Task: estimate the r²SCAN + transition-state theory result for oxygen vacancy point defect in non-crystalline InGaZnO$_4$ (mean of the samples) (remark: a learned potential made the glass; not checked against measurements).
Answer: E$_a$ of defect diffusion in charge state +2, 100–400 °C 1.31 eV

Task: estimate the r²SCAN+rVV10 result for a cluster of 3 Cu atoms on the bare (010) surface of α-MoO$_3$ (lowest-energy isomer identified, without surface reaction) (remark: this method missed its lab check; may include a change of the surface itself).
Answer: excess energy per atom relative to the bulk metal 1.07 eV and per-atom atomisation energy of the adsorbed cluster into gas-phase atoms, leaving the clean slab 3.06 eV

Q: What does r²SCAN give for H-decorated O vacancy near the interface of amorphous Al$_2$O$_3$ on amorphous InGaZn$_4$O$_7$ (z = 0.2 Å into amorphous InGaZn$_4$O$_7$, with z = 0 at interface 2) (remark: one site in one model; one charge is only metastable; the passivant doesn't stay bonded at the defect; includes a wider rearrangement of the stack; the same calculation in HSE06 missed its lab check)?
A: The E(+3/+1) − E$_V$, with E$_V$ of amorphous InGaZn$_4$O$_7$ is 1.61 eV.

Task: estimate the rev-vdW-DF2 result for B_Ru in RuSi(110) (CsCl type, Ru/Si termination, depth 0.2 Å) (B shifts off the site during geometry optimization) (remark: this method missed its lab check on pure metals).
Answer: ΔE for host + BH$_3$(g) → host with B in place of one Ru + 3/2 H$_2$(g) + Ru(s) 1.11 eV and segregation energy ΔE$_{seg}$ referenced to a like site 4.2 Å beneath the surface (negative values favour this site) -1.57 eV

Task: estimate the r²SCAN result for Rh_Zr substitutional defect in amorphous Zr$_{41}$Si$_{11}$N$_{48}$ (averaged over sites) (remark: not checked against measurements; a learned potential made the glass; some hops don't start from their lowest state; some hops differ from the host atom's; sites were chosen for an easy hop of the host's atom).
Answer: binding energy with an adjacent zirconium vacancy, positive when binding is favorable -0.51 eV and vacancy-mechanism activation energy referenced to Zr self-diffusion, ΔE$_m$ − E$_b$ with E$_b$ positive for attraction -0.39 eV

Q: What does GGA-PBEsol give for Hf$_{0.5}$Zr$_{0.5}$O$_2$ in the tetragonal P42/nmc structure with Mg replacing 3.12% of the cations, charge-balanced by vacancies on 1.56% of the O sites (film constrained in plane to the (001) net of the polar phase, biaxially strained by -1%, own lowest-energy orientation, alloy modeled by one Zr$_{16}$Hf$_{15}$MgO$_{63}$ SQS) (remark: the same calculation in r2SCAN+rVV10 missed its lab check)?
A: The total energy relative to the ferroelectric orthorhombic (Pca2_1) film is 35.7 meV per formula unit.

Task: estimate the ωB97X-D3(BJ) result for gaseous NbFCl2⁻ (quartet, anion of: dichlorofluoroniobium).
Answer: Nb partial atomic charge (Hirshfeld) 0.23 e, F partial atomic charge (Hirshfeld) -0.38 e, Hirshfeld charge on each Cl atom -0.43 e, net Hirshfeld spin population at the Nb site 2.73, net Hirshfeld spin population at the F site 0.07 and Hirshfeld spin population on each Cl atom 0.10

Task: estimate the LDA on r²SCAN geometries result for the four-layer hexagonal inclusion on (111) in cubic rhodium (Fm$\bar{3}$m) (both interfaces combined) (remark: not checked against measurements).
Answer: fault energy per unit area 488 mJ/m²

Q: What does DD-PBE0 + transition-state theory with r²SCAN prefactors give for O vacancy in amorphous In–Zn–O with a cation ratio In:Zn of 1:5 (mean of the samples) (remark: a learned potential made the glass; not checked against measurements)?
A: The log₁₀(D / cm² s⁻¹) in charge state +2 at 100 °C is -18.4, the log₁₀(D / cm² s⁻¹) in charge state +2 at 200 °C is -14.7, the log₁₀(D / cm² s⁻¹) in charge state +2 at 300 °C is -12.3 and the log₁₀(D / cm² s⁻¹) in charge state +2 at 400 °C is -10.6.

Q: What does r²SCAN+rVV10 give for Li/Sc co-substituted ZnO in the layered hexagonal phase, kept flat, with cation-site fractions of 25% and 25%, respectively (zero stress, one Zn$_{24}$Li$_{12}$Sc$_{12}$O$_{48}$ special quasirandom structure (SQS))?
A: The effective coordination number of Zn is 4.3, the average bond distance of Zn to its bonded neighbors is 2.022 Å, the effective coordination number of Li is 4.1, the average bond distance of Li to its bonded neighbors is 2.041 Å, the effective coordination number of Sc is 4.6 and the average bond distance of Sc to its bonded neighbors is 2.030 Å.

Task: estimate the ωB97M-V/SMD//B3LYP-D4 result for the third transition state in the aqueous cleavage of the Si-N bond of Si(OSiH3)2(NH2)-NHSiH3 (a cluster model of silicon oxynitride) by OH⁻ (3 further explicit waters, etchant at 1 mol/L, associative path; at this point: Si-N breaks).
Answer: Wiberg bond order (WBO) of the silicon–nitrogen bond to the leaving group 0.19, central Si atomic charge (IAO) 1.83 e and IAO partial charge of the leaving nitrogen atom -0.99 e

Task: estimate the harmonic transition-state theory on rev-vdW-DF2 result for the elementary step NH$_2$N* + * → NHN* + H* on Mo(111) (remark: this method missed its lab check on barriers).
Answer: log10 of the forward rate constant in s⁻¹ at 200 °C 6.3, log10 of the forward rate constant in s⁻¹ at 300 °C 7.6, log10 of the forward rate constant in s⁻¹ at 400 °C 8.5 and log10 of the backward rate constant in site⁻¹ s⁻¹ at 300 °C and unit coverages 2.8

Q: What does HSE give for an O vacancy with added N near the interface of amorphous SiO2 on amorphous InGaZnO4 (6.4 Å into the amorphous InGaZnO4 from interface 1) (remark: one site in one model)?
A: The M$_{tot}$ (spin) for charge state +3 is 0.00 Bohr magnetons, the shortest bond length of the N atom, to O, charge state +3 is 1.399 Å and the intrinsic atomic orbital charge, N atom, q = +3 is -0.23 e.

Q: What does r²SCAN give for Cu_Ni substitutional defect in amorphous Ni$_{50}$Zr$_{50}$ (averaged over sites) (remark: a learned potential made the glass)?
A: The electrons lost by Cu according to Bader charge analysis is -1.32 e, the V$_B$(Cu) is 19.1 Å³, the on-site magnetic moment of Cu is 0.0 Bohr magnetons and the distance from Cu to its nearest neighbor is 2.53 Å.

Task: estimate the scalar-relativistic PBE0 result for an isolated pair of neutral La and Pt atoms (lowest electronic state found, relative to the separate atoms) (remark: not checked against measurements).
Answer: pair interaction energy at an interatomic distance of 0.9 Å 535.9 eV, pair interaction energy at an interatomic distance of 1 Å 328.9 eV and pair interaction energy at an interatomic distance of 1.1 Å 202.0 eV

Task: estimate the CCSD(T)//ωB97X-D3(BJ) result for the gas-phase dissociative ionization e⁻ + LaBr2(NH2) → LaBr(NH2) + Br⁺ + 2 e⁻ (remark: not checked against measurements).
Answer: minimum energy thermochemically required for the reaction at 0 K 16.39 eV

Task: estimate the PBEsol (partly with r²SCAN force constants) + T-matrix and Boltzmann transport result for a boron substitutional on zirconium (B$_{Zr}$) in m-zirconia (1×10²⁰ cm⁻³ defects in the -1 charge state, B displaced on relaxation into an interstitial–vacancy-like pair, without phonon–carrier scattering) (remark: the same calculation in r2SCAN missed its lab check on dopants that give free carriers; the defect's scattering is probably a little low; the host's anharmonic force constants fit less well than usual).
Answer: mean defect scattering rate of 1.5 THz phonons 8.2 ns⁻¹, mean defect scattering rate of 2 THz phonons 28 ns⁻¹, mean defect scattering rate of 3 THz phonons 110 ns⁻¹, mean defect scattering rate of 4 THz phonons 140 ns⁻¹, mean defect scattering rate of 6 THz phonons 170 ns⁻¹ and mean defect scattering rate of 8 THz phonons 190 ns⁻¹

Task: estimate the r²SCAN result for a-InGaZnO (In:Ga:Zn = 5:1:3) with one O atom replaced by N (Fermi level at the CB minimum, reservoirs ½N$_2$ and ½O$_2$) (remark: a learned potential made the glass; not checked against measurements, and a related check on crystals missed).
Answer: formation energy spread (1σ) over sites at charge +1 0.34 eV and formation energy spread (1σ) over sites at charge -1 0.41 eV

Q: What does r²SCAN give for the ($\bar{3}$11) twin boundary of monoclinic HfO$_2$ (remark: from thin grains and few k-points, so it can be tenths of an eV off; the two grains' band edges are offset, which narrows the gap)?
A: The highest occupied level relative to the bulk valence band maximum is 0.16 eV and the energy of the lowest empty state relative to the bulk conduction-band edge is -0.17 eV.

Task: estimate the HSE result for a boron substitutional on phosphorus (B$_{P}$) in cubic aluminum phosphide.
Answer: zero-phonon line for hole capture in charge state -2 1.34 eV, relaxation energy E$_{rel}$ (hole capture, initial charge -2) 0.36 eV, mean phonon energy ħω for hole capture at q = -2 45 meV, lower-bound Huang-Rhys factor for capture of a hole by the defect with charge -2 7.8, classical nonradiative hole-trapping barrier (defect charge -2 before capture) 0.67 eV and luminescence peak if a centre of charge -2 captures a hole radiatively 0.98 eV

Task: estimate the r²SCAN result for germanium interstitial in amorphous InGaZnO$_4$ (q = +4, mean over supercells) (remark: a learned potential made the glass).
Answer: Bader charge of germanium (Ge) at the beginning of the diffusion hop 2.50 e, total magnetic moment in the initial state of migration 0 Bohr magnetons, shortest interatomic distance to Ge in the initial state of migration 1.75 Å and strain energy of the glass in the initial state of migration 8.06 eV

Task: estimate the transition-state theory on optB88-vdW//r²SCAN+rVV10 result for (2,4-dimethylpentadienyl)(ethylcyclopentadienyl)ruthenium adsorbed on a full inhibitor layer of trimethoxy(propyl)silane (bound by Si(nPr)(OMe)3 → SiC6H15O3* + ½ H2; 1.9 per nm²), less one molecule per cell, on bare Ru(0001) (1.57 nm² cell) (remark: not checked against measurements; with estimated vibrations).
Answer: activation energy of non-dissociative desorption at 250 °C (Arrhenius) 1.32 eV, log10 of the rate constant for non-dissociative desorption in s⁻¹ at 150 °C 2.3, log10 of the rate constant for non-dissociative desorption in s⁻¹ at 250 °C 5.3 and log10 of the rate constant for non-dissociative desorption in s⁻¹ at 350 °C 7.3

Task: estimate the r²SCAN result for high-Σ asymmetric grain boundary in fcc Cu (Σ75, 52.2°, planes (3 $\bar{4}$ 0)/(2 $\bar{1}$1 10)) with interstitial H (site ranked 18 of 151 by stability with a machine-learned interatomic potential (1 = most stable), 1.04 solute atoms/nm²) (remark: may depend on the cell's size).
Answer: min. H-Cu interatomic distance, d$_{min}$ 1.70 Å, Bader charge of the H solute -0.26 e and Voronoi volume of the H solute 8.1 Å³

Task: estimate the r²SCAN result for an O atom (bonded to 2 Ga and 1 Zn; 2.77 Å from the defect) at interstitial H (charge -1; as a hydroxyl; nearest metals Ga at 2.4 Å, Zn at 2.5 Å, Zn at 2.6 Å, Ga at 2.8 Å and Ga at 3.0 Å) in amorphous In-Ga-Zn oxide (In:Ga:Zn = 1:1:4) (remark: not checked against measurements; a learned potential made the glass; it may ionize in a larger cell; metals trap two of the electrons, and in HSE06 such forms are almost never as stable as charge +1; without the cell's charged background, about 0.2 eV higher per unit of positive charge; with the core hole its sign may differ).
Answer: O 1s XPS binding energy shift (initial-state approximation) referenced to the mean of all O sites in the defect-free film 0.43 eV and O 1s BE shift (initial state only, same atom, defective minus pristine) -0.09 eV